DFT results

substitutional N on the Ge site with added H near the GeO₂/Ge(001) interface, 4.0 Å on the germanium side of interface no. 1 by HISS (remark: one site in one model; a metastable level in HSE06; the same calculation in HSE06 missed its lab check) → transition level above valence band of Ge (0/-1) 0.89 eV, transition level above valence band of Ge (-1/-2) 0.66 eV